Simulation summary

Within PBEsol, the band of the bend of OH bonded to Si (mixed with the motion of the slab's own bonds; Si-O stretch of OH bonded to Si; the lower in wavenumber of 2 such; 2 modes per cell) at the reacting site before the step O-HfCl3* + MeNH2 → O-HfCl2(NHMe)* + HCl (earlier: HfCl4 binds at O-H and loses Cl as HCl) on low-cristobalite SiO2(101) (single-silanol coverage: 4.9 nm⁻²) (1.6 nm² supercell) (remark: such values missed their lab check in r2SCAN+rVV10; less sure, as it couples to atoms that were held) is found to have an intensity-weighted band center in the harmonic approximation of 847 1/cm.
Within r2SCAN+rVV10, the band of the Mo-O stretch of O bonded to Mo (one mode per cell) at the reacting site after the step O-H* + MoO2Cl2 → O-MoO2Cl* + HCl on HfO2 (amorphous, surface OH: 6.7 nm⁻²) (1.2 nm² supercell) (remark: such values missed their lab check in r2SCAN+rVV10; one small patch, and a learned potential made the glass; the product may have lower forms) is found to have an ω_harm of 1017 1/cm and a harmonic vibrational frequency upon H-to-D isotopic substitution of 1017 1/cm.